{"formula": "interstitial nitrogen near the interface of SiO₂ on Si₃N₄", "case": "1.1 Å into the amorphous SiO2 from interface 2, bonded to 1 N + 1 Si at charge +1, bonded to 3 Si at charge -3", "xc": "HSE", "remark": "one site in one model; includes a wider rearrangement of the stack; the defect moves or rebonds away from this site; not converged with the cell's size; an unsure charge correction; this method missed its lab check", "E(-1/-3) − E_V, with E_V of amorphous Si₃N₄ [eV]": 2.75, "CTL (-1/-3) depth below the a-Si₃N₄ CBM [eV]": 1.70, "E(-1/-3) − E_V, with E_V of amorphous SiO₂ [eV]": 5.08, "CTL (-1/-3) depth below the a-SiO₂ CBM [eV]": 2.39}